Simulation summary

beta-Si$_{3}$N$_{4}$ [P6$_{3}$/m], oxygen–silicon complex (O$_{N}$–Si$_{N}$), charge -1, spin 1/2, on the N site with 3 Si at a mean 1.74 Å and the N site with 3 Si at a mean 1.74 Å, about C1 symmetry, nucleus: Si with 1 O at 1.66 Å, 2 N at 1.73 to 1.75 Å and 1 Si at 2.17 Å, 3.22 Å from the atom with the most spin
functional: r²SCAN on HSE06 geometries
net unpaired spin inside the atomic Voronoi polyhedron: 0.017 electrons

monoclinic HfO$_{2}$, lanthanum–niobium complex (La$_{Hf}$–Nb$_{Hf}$), charge -1, spin 1/2, about C1 symmetry, nucleus: Hf with 7 O at 2.06 to 2.26 Å, 3.42 Å from the atom with the most spin
functional: hybrid DFT (HSE06)
net unpaired spin inside the atomic Voronoi polyhedron: 0.004 electrons
N$_{d}$↑ − N$_{d}$↓ in the atom's PAW sphere: 0.004 electrons

hexagonal La$_{2}$O$_{3}$ [P$\bar{3}$m1], substitutional nickel on the lanthanum site, charge -2, spin 1/2, about C1 symmetry, nucleus: La with 7 O at 2.37 to 2.72 Å and 1 Ni at 3.02 Å, 3.02 Å from the atom with the most spin
functional: r²SCAN on HSE06 geometries
net unpaired spin inside the atomic Voronoi polyhedron: -0.009 electrons

cubic Y$_{2}$O$_{3}$ [Ia$\bar{3}$], substitutional chlorine on the oxygen site, charge -1, spin 1, about C1 symmetry, nucleus: Y with 5 O at 2.18 to 2.45 Å and 1 Cl at 2.66 Å, with the most spin
functional: PBEsol on HSE06 geometries
net unpaired spin inside the atomic Voronoi polyhedron: 0.251 electrons